Calculated properties

VTiB₄ [P6/mmm], (1+1) SL | optB88-vdW | ρλ figure of merit for c-axis transport 10.57 10⁻¹⁶ Ω m²